compound; space group; system; functional; remark; result
SiO2; -; struck Si lattice atom, α-quartz lattice, atom bound to 4 O, 180-atom simulation cell, 0 K, knocked away from a bonded neighbour about 3° from that bond line, 66° off the closest bond direction, 68° off the c axis, line passing 1.4 Å from the Si atom 4.7 Å in front; r²SCAN molecular dynamics; "this method missed its lab check in oxides; may depend on what counts as a vacant site; a lower window of damage may have been missed"; threshold displacement energy for Frenkel pair formation (not necessarily involving the struck atom) 41.0 eV
Zn2SnO4; P4122; Er on Sn's site; DD-RSH-CAM; "a charge may not be stable; this method missed its lab check on levels"; "zero-phonon energy for electron capture at a centre of charge 0 2.90 eV; Franck–Condon relaxation energy on electron trapping by the 0 charge state 1.54 eV; mean energy of the phonons coupled to electron capture by a center of charge 0 42 meV; lower limit of the Huang-Rhys parameter for electron capture at q = 0 36.5; classical electron capture barrier for charge state 0 0.30 eV; peak emission energy E_em for electron capture at charge 0 (if radiative) 1.36 eV"
K-for-Ru substitution in amorphous Ru70Ta30; -; mean of the per-site values; RPBE on r²SCAN geometries; "not checked against measurements; a learned potential made the glass; only 1 site gave a value; sites were chosen for an easy hop of the host's atom"; hopping barrier to a neighbouring vacant Ru site 0.29 eV
aqueous-phase Si-N cleavage by HF + H3PO4 in Si(NHSiH3)(NH2)2-NH2 (SiN cluster model); -; associative route in 1 M pre-associated etchant with 3 extra explicit solvent waters; ωB97M-V/SMD//B3LYP-D4; "this method missed its lab check; ωB97M-V's Si-N barriers are far below those from measured etch rates"; "in vacuo electronic energy contribution to the free energy of activation at 25 °C 74.6 kJ mol⁻¹; continuum solvation component of the Gibbs free energy barrier at 25 °C 11.5 kJ mol⁻¹; zero-point energy contribution to the Gibbs free energy of activation at 25 °C -6.3 kJ mol⁻¹; thermal correction to ΔH‡ at 25 °C (ZPE not included) 1.4 kJ mol⁻¹; −TΔS‡ at 25 °C -3.7 kJ mol⁻¹"